Simulation summary

| Compound | Case | Functional | Product-state bond length of the newly formed Si–O bond [angstrom] | Product-state bond length of the newly formed H–O bond [angstrom] |
|---|---|---|---|---|
| α-cristobalite SiO2(101) with 4.9 single silanols per nm² | reaction Hf-O-H* + SiH3(NiPr2) → Hf-O-SiH3* + HNiPr2 (next cycle's ligand exchange; following O-H* + HfCl4 → O-HfCl3* + HCl and then O-HfCl3* + H2O → O-HfCl2(OH)* + HCl and then O-HfCl2(OH)* + H2O → O-HfCl(OH)2* + HCl and then O-HfCl(OH)2* + H2O → O-Hf(OH)3* + HCl; the grafted Hf is bonded to one O and one OH of the surface), 1.63 nm² cell | r2SCAN+rVV10 | 1.62 | 0.96 |